| crystal | symmetry | system | functional | remark | result |
|---|---|---|---|---|---|
| trigonal AlCo₂ | P3̄m1 | neutral Co monovacancy (next to 8 Co), 36-atom cell, Al-rich growth conditions | DFT (r2SCAN) | doubtful: it includes the strain energy of another functional's geometry | energy of formation 2.03 eV |
| trigonal ordered GaTe₀.₅Se₀.₅ | P3m1 | free-standing 2D crystal, 2 layers thick | revPBE+D3(BJ) | - | ionisation energy 4.69 eV |